{"compound": "H2* dissociation to 2 H* on Ir(211) pre-covered with 14.6 F atoms/nm²", "system": "1.09 nm² cell", "method": "RPBE//rev-vdW-DF2", "remark": "the layer has a lower arrangement that the search missed; the layer rearranges into a higher form than its reference, and a lower one may exist; getting through the layer probably has a higher barrier; the clean surface's value is doubtful; it binds differently on the clean surface", "energy of the transition state less that on the clean surface, both relative to the gas [eV]": 0.40}